Simulation summary

- tetragonal barium titanium oxide [#99]: PBEsol0 theoretical energy gap 4.00 eV [measured: band gap = 3.3 eV (tetragonal)]
- orthorhombic BiAu2In [#38]: r2SCAN enthalpy of formation -0.11 eV atom⁻¹
- orthorhombic Pt4WMo [#47], superlattice with 1/1 periodicity: PET-MAD-S 1.6 (machine-learned potential) enthalpy of formation -0.37 eV atom⁻¹
- Au4In4BiSb [P-3m1], 1 + 1 superlattice: AM05 theoretical energy gap 0.00 eV
- tetragonal CrInFCl2 [#123]: PBEsol vt (polycrystal) 2.313 km/s, Debye temperature from elastic constants 284.1 K
- LaCoInGaBi [Pmmm], 1 + 1 superlattice: PBEsol+DMFT long-time d-shell moment in the paramagnet (maximum over sites) 0.141 μ_B, maximum instantaneous local moment of a d shell 1.333 μ_B, m*/m_band 1.129
- monoclinic GaInK2S4 [#5], superlattice with 1/1 periodicity: PET-OMat-S (machine-learned potential) enthalpy of formation -0.95 eV atom⁻¹
- Sc3BiSbTe [P2/m], 1 + 1 superlattice: r2SCAN cell volume per atom 26.1 A^3/atom